Calculated properties

ScCo3BeB (P6/mmm, hexagonal) by r2SCAN meta-GGA -> calculated bandgap energy 0.0 eV
Zr2BSe (R-3m, rhombohedral), no spin by r2SCAN meta-GGA -> calculated bandgap energy 0.0 eV